First-principles data

Cs2PbZn2Se4 (cesium lead zinc selenide) (C2/m) by GGA-PBEsol (remark: without LO-TO splitting) → highest-frequency Γ mode without LO–TO splitting 229 cm-1
CaSrMgMoO6 (F-43m) by HSE (remark: without LO-TO splitting) → highest-frequency Γ mode without LO–TO splitting 886 cm-1
Mn-Fe-In-Ga compound MnFeInGa (Pmmm), -1% biaxial strain in the (010) plane by r²SCAN → first-shell In bond distance (max.) 2.819 Å, out-of-plane strain normal to (010) 0.845 %
Zn-Al compound Zn3Al (C2/m), +1% biaxial strain in the (010) plane by r2SCAN+D4 → calculated VBM–CBM gap 0.0 eV
Mg-Ag-Zn compound MgAgZn2 (P4/mmm) by MS2 (remark: doubtful: it includes the strain energy of another functional's geometry) → E_form -0.1 eV atom⁻¹
GaAg2BSSe3 (P1), +2% biaxial strain in the (001) plane by PBEsol+D3(BJ) → strain-induced change in total energy 3.097 meV atom⁻¹, mean in-plane stress σ∥ (positive = tensile) 1.257 GPa
Hf-Cu-Zn compound HfCu2Zn (P4/mmm) by r²SCAN → volumetric mass density 10.28 g/cc, avg. NN distance rNN 2.719 Å, mean Cu-site bond distance (CN = 12) 2.776 Å
NaIrSe2 (R3m) by PET-OMat-S (machine-learned potential) → lowest ω_opt(Γ) (< 0 if imaginary) 94.73 cm-1, average κL at room temperature 4.883 W m-1 K-1, κL (⊥ c, 300 K) 6.607 W m-1 K-1, κL,c(300 K) 1.436 W m-1 K-1, average lattice thermal conductivity of the isotopically pure crystal at room temperature 4.925 W m-1 K-1
half-Heusler RuZrTe by HSE → calculated minimum direct band gap 1.913 eV, Voigt–Reuss–Hill shear modulus 73.03 GPa, Young's modulus (Voigt–Reuss–Hill average) 190.1 GPa, C11 262.8 GPa, C12 108.2 GPa, C44 70.30 GPa
NiAg3 (P4/mmm) by GGA-PBEsol → E_form 0.1 eV atom⁻¹
Li2AlF5 (P4/mmm) by r²SCAN → E_form -3.3 eV atom⁻¹
Ta-Pt-Ag compound TaPt2Ag (P4/mmm) by r²SCAN → ρ0λ within the basal plane 11.34 10⁻¹⁶ Ω m², (ρλ)_c 12.02 10⁻¹⁶ Ω m²
Ta-Nb-Ni compound TaNbNi (Cmmm) by r²SCAN → E_form -0.1 eV atom⁻¹
Cu-Au-Sn compound Cu3Au2Sn (C2/m), -3% biaxial strain in the (010) plane, other dimensions held by r²SCAN → near-Fermi-level density of states (DOS, window half-width ≈ 0.2 eV) 0.277 states/eV per atom
Ba2LaRuO6 (barium lanthanum ruthenium oxide) (R-3), -2% uniaxial strain along [11-20] by r²SCAN (remark: not the ground state) → net magnetic moment μ 0.3 μ_B/atom
SrNaCO3F (P-6m2) by r²SCAN → volumetric mass density 2.920 g/cc, avg. NN distance rNN 1.809 Å, lattice constant a 5.196 Å, lattice constant c 4.613 Å, mean Na-site bond distance (CN = 9) 2.911 Å
AgNaGe2H6 (Pm) by GGA-PBEsol → εs 9
WNbSe2Te2 (P3m1) by SCAN+rVV10 → near-Fermi-level density of states (DOS, window half-width ≈ 0.2 eV) 0.537 states/eV per atom
Ca3MgF8 (Immm), on the lattice of MgCd3F8 by HSE → calculated minimum direct band gap 9.070 eV
TeSe2 (C2/m), +1% uniaxial strain along [001] by r2SCAN+D4 → calculated minimum direct band gap 0.869 eV
La6IrO12 (lanthanum iridium oxide) (R-3) by HSE → E_form -3.0 eV atom⁻¹
Sr-Ru-Ga compound Sr2RuGa (R3m) by WC+SOC (remark: doubtful) → average band velocity magnitude at EF 3.269 10⁵ m/s
Li3BrICl (Cc), +1.5% biaxial strain in the (100) plane by HSE → calculated minimum direct band gap 5.467 eV
ZrTiSn2C4 (P3m1) by GGA-PBEsol (remark: without LO-TO splitting) → highest-frequency Γ mode without LO–TO splitting 719 cm-1
TaHf3S6Te2 (C2/m) by rVV10 → near-Fermi-level density of states (DOS, window half-width ≈ 0.4 eV) 0.369 states/eV per atom, Γ-point frequency of the computational cell's topmost phonon branch 309.4 cm-1
NbNiCuAl (F-43m) by HSE → calculated VBM–CBM gap 0.0 eV
Sc-Pd-Al compound ScPd2Al3 (P6/mmm) by PET-OMat-S (machine-learned potential) (remark: without LO-TO splitting) → highest-frequency Γ mode without LO–TO splitting 482 cm-1
Mg3Zn2Se5 (I-4m2), +1% uniaxial strain along [110] by HSE → calculated minimum direct band gap 2.969 eV
InAgC4N4 (P-43m) by PET-OMat-S (machine-learned potential) (remark: without LO-TO splitting) → highest-frequency Γ mode without LO–TO splitting 2253 cm-1
Fe2Ta2TeSe5 (Pm) by rev-vdW-DF2 (remark: not the ground state) → net magnetic moment μ 0.5 μ_B/atom
CuLiNaPS4 (I-4), -1.6% biaxial strain in the (001) plane by GGA-PBEsol → εs 9
La-Cu-Ga compound LaCu2Ga3 (P6/mmm) by r²SCAN → E_form -0.5 eV atom⁻¹